compound & case & functional & remark & Zn 2p3/2 core-level shift from the substrate line (final-state part only) [eV] \\
\hline
hydroxyl-covered wurtzite-type ZnO(0001) bearing 5.6 bridge-bonded OH groups per square nanometer & surface Zn atom (bonded to 3 O, and to O of the adsorbate; 1.4 Å below the adsorbate-free surface's top heavy atom) beside the adsorbed product of the step OH* + EtOH → OEt* + H2O, coverage = 0.92/nm2 & r2SCAN ΔSCF on r2SCAN+rVV10 geometries & the slab has an unscreened polarization field; the product may have lower forms & 0.09 \\